Calculated properties

| Compound | Symmetry | Theory | N–H nearest-neighbor distance [Å] | In–I nearest-neighbor distance [Å] |
|---|---|---|---|---|
| NH4InI4 | I4_1/a | r2SCAN+rVV10 | 1.03 | 2.74 |